Compound  Case  Functional  Quadrupole coupling eQVzz/h of ⁶⁹Ga [MHz]  Net spin on the atom (in its Voronoi cell) [electrons]
wurtzite GaN  As(N)-Sc(Ga), charge +2, spin 1, about Cs symmetry, nucleus: Ga with 4 N at 1.95 to 1.96 Å, 3.51 Å from the atom with the most spin  r2SCAN on HSE06 geometries  -2.12  0.000
monoclinic Ga2O3  In(Ga)-V(Ga), charge -2, spin 1/2, on the Ga site with 4 O at a mean 1.84 Å and the Ga site with 6 O at a mean 2.00 Å, about Cs symmetry, nucleus: Ga with 6 O at 1.87 to 2.19 Å, part of the defect, 6.53 Å from the atom with the most spin  PBEsol on HSE06 geometries  -34.7  0.000